First-principles data

We ran HSE06 on Li8TeO6 (space group R-3) and found that its calculated band gap is 3.61 eV.
We ran r2SCAN on NaAgY$_{2}$S$_{4}$ (space group R$\bar{3}$m) and found that its density is 4.11 g/cm³, its energy above competing phases is 17 meV/atom and its cohesive energy is 4.84 eV/atom.
When Ir2BeB2 (space group I4/mmm) is calculated with r2SCAN, the logarithmic mean energy of the phonons that couple is 22.7 meV and the product of λ and the phonons' mean square energy in r2SCAN is 296 meV².
We ran r2SCAN on hexagonal HoGaO$_{3}$ (space group P6$_{3}$cm) and found that its static dielectric constant is 12.1.